r2SCAN run on amorphous In-Ga-Zn oxide (In:Ga:Zn = 4:2:3), Ga atom (bonded to 4 O; 2.82 Å from the defect) at interstitial H (charge +1; as a hydroxyl; nearest metals Ga at 2.3 Å, Zn at 2.4 Å, Ga at 2.8 Å, In at 3.1 Å and Zn at 3.2 Å) (remark: not checked against measurements; a learned potential made the glass; without the cell's charged background, about 0.2 eV higher per unit of positive charge; with the core hole its sign may differ) finished: initial-state contribution to the Ga 1s binding energy shift from the average over Ga atoms in the defect-free film = 0.04 eV, Ga 1s BE shift (initial state only, same atom, defective minus pristine) = 0.05 eV
r2SCAN + one-dimensional multiphonon theory with HSE06 coupling run on α-quartz SiO2, Mg_Si-H_i pair, net magnetization 0 μB (q = +1), 1 μB (q = 0), metastable geometry for q = 0 (remark: it has rearranged away from the named sites; one vibration describes it poorly; from an extrapolated curve; other routes probably dominate; such values missed their lab check badly, and real capture can be far faster) finished: σ_n(T = 300 K) for direct multiphonon capture of an electron at a defect of charge +1 = 1.6e-15 cm²
RPBE//PBE0-D3(BJ) run on gas-phase reaction CH3C(CH2)NCCH2 → CH2CCH2 + CH2CNH (remark: not checked against measurements) finished: molar enthalpy of reaction at 298 K = 104.4 kJ mol⁻¹
CCSD(T)//ωB97X-D3(BJ) run on the gas-phase oxidative addition Pt(CH3)2 + NH3 → PtH(CH3)2(NH2) (remark: the same calculation in ωB97M-V missed its lab check on activation energies; its basis overbinds saddles with such heavy atoms, so the barrier is probably too low) finished: enthalpy of activation at 298 K (singlet pathway, from separated reactants) = 54.8 kJ mol⁻¹
transition-state theory on optB88-vdW//r2SCAN+rVV10 run on amorphous Si2N2O functionalized with NH2 at 1.7/nm², OH at 3.4/nm² and NH at 3.4/nm², reaction O-H* + MoOCl4 → O-MoOCl3* + HCl, supercell area 1.18 nm², p_gas = 10 Pa (remark: r2SCAN+rVV10 missed its lab check on sticking probabilities; its edge-sharing tetrahedra may be unusually reactive; one patch of a glass that a learned potential made; the adsorbed by-product has given its proton to another atom; the slab has a lower form) finished: log10 of net reaction events per site per second at 150 °C, disregarding competing reactions = 4.2, log10 of net reaction events per site per second at 250 °C, disregarding competing reactions = 4.2, log10 of net reaction events per site per second at 350 °C, disregarding competing reactions = 4.0, log10 of net reaction events per site per second at 450 °C, disregarding competing reactions = 3.7
B2GP-PLYP-D3(BJ)//ωB97X-D3(BJ) run on gaseous GeF3Br, name: bromotrifluorogermane finished: vertical ionization energy = 12.29 eV
rev-vdW-DF2//r2SCAN+rVV10 run on Ru(EtCp)2 adsorbed on a free sheet of graphene, not dissociated, surface concentration 0.77E14 cm-2 (remark: not checked against measurements) finished: adsorbate binding energy E_b (more negative = stronger binding) = -0.63 eV
rev-vdW-DF2//r2SCAN+rVV10 run on clean (0001) surface of ruthenium, NH3 adsorbed on a full inhibitor layer of (dimethylamino)trimethylsilane (bound by SiMe3(NMe2) → SiC5H14N* + ½ H2; 1.9 per nm²), supercell area of 1.57 nm² (remark: r2SCAN+rVV10 missed its lab check on layers' densities and losses) finished: non-dissociative adsorption energy (negative if bound) = -0.67 eV
r2SCAN-D4//PBE0-D3(BJ) run on the gas-phase reaction As(OSiMe3)3 → As(OSiMe3)2 + OSiMe3 (remark: not checked against measurements) finished: bond dissociation enthalpy at 298 K = 379.1 kJ mol⁻¹
PBE0-D3(BJ)/SMD//B3LYP-D4 run on oxidative attack of aqueous H2O2, together with NH3, on the Si–Ge bond of the SiGe model cluster SiH2(GeH3)-GeH3, extra explicit H2O: 3, etchant: 1 M and preassociated, oxidation: multistep (remark: this method missed its lab check) finished: free energy of the pre-reaction complex with respect to the isolated reactants at 25 °C = 27.0 kJ mol⁻¹, Gibbs energy of activation Δ‡G for TS1 measured from the isolated reactants (formation of the Si-O bond, 25 °C) = 61.5 kJ mol⁻¹, ΔG(INT) vs. separated reactants (adduct, 25 °C) = 51.2 kJ mol⁻¹, Gibbs energy of the second transition state relative to the separated reactants (Ge-O forms, Si-Ge breaks, O-O breaks and 2 H transfers, 25 °C) = 81.2 kJ/mol, relative Gibbs energy of the post-reaction complex (25 °C, separated reactants as zero) = -375.4 kJ mol⁻¹
LDA run on perovskite SrHfO3 with 1 Ga for Hf and 1 F for O in 8 formula units, lowest arrangement found, stress-free, space group P1, pseudocubic axes a ≤ b ≤ c (remark: not checked against measurements) finished: unit cell parameter a = 4.012 Å, lattice constant b = 4.013 Å, c-axis lattice constant = 4.032 Å, V_cell/Z = 64.92 Å3, mean octahedron–anion–octahedron bond angle = 156.5 deg, greatest deviation of any interaxial angle from 90° = 0.3 deg
r2SCAN run on alpha-Al2O3 (R-3c, no. 167), He_i diffusion, path: the lowest for long-range travel, charge 0 (remark: not checked against measurements) finished: energy barrier to migration with the cell volume changed hydrostatically by -1.5% = 2.404 eV, energy barrier to migration with the cell volume changed hydrostatically by +1.5% = 2.279 eV, E_m at -2% biaxial (001) in-plane strain = 2.668 eV, E_m at +2% biaxial (001) in-plane strain = 2.046 eV, activation energy for migration in the most favorable orientation, uniaxially stressed along [100] to -1% strain = 2.374 eV, activation energy for migration in the most favorable orientation, uniaxially stressed along [100] to +1% strain = 2.248 eV
r2SCAN run on GaN, Mo_Ga, M_tot = 1 μ_B at q = +2, M_tot = 2 μ_B at q = +1 (remark: this method missed its lab check) finished: transition level ε(2+/+) measured from the VBM = 0.83 eV, transition level ε(2+/+) measured down from the CBM = 1.54 eV
r2SCAN+rVV10 run on pristine copper (111) substrate, C atom (bonded to 3 H and C) of intact adsorbed EtSH, 1.14 nm⁻² coverage finished: distance from C to its nearest bonded H neighbour = 1.09 Å, d_max(C–H) = 1.10 Å, C–C bond length = 1.51 Å, vertical distance above the highest heavy atom of the adsorbate-free surface = 3.4 Å
r2SCAN+rVV10 run on antipolar orthorhombic Pbca HfO2 with cation fractions of 3.12% aluminum and 3.12% niobium, cell and ions relaxed to zero stress, single Hf30AlNbO64 SQS cell finished: ECN of O = 3.4, average first-shell bond length of O = 2.122 Å
a collision-limit estimate on ωB97M(2)//PBE0-D3(BJ) run on gas-phase reaction LaCl3(py) → LaCl3 + pyridine, py: pyridine (remark: not checked against measurements) finished: upper bound on log10(k∞/s⁻¹) at 200 °C = 3.1, upper bound on log10(k∞/s⁻¹) at 300 °C = 5.7, upper bound on log10(k∞/s⁻¹) at 400 °C = 7.6